[r2SCAN+rVV10] (2×2)-O_hcp/Ru(0001) at θ_O = 0.25, Cl atom (bonded to 3 Ru of the surface) of reacted HCl (split into Cl (on Ru) and H (on Ru)), θ = 0.99 nm⁻² (remark: other products may be lower): smallest r(Cl–Ru) to a substrate atom = 2.45 angstrom, largest Cl(adsorbate)–Ru(surface) bond distance = 2.51 angstrom, height above the topmost non-hydrogen atom of the adsorbate-free surface = 0.8 angstrom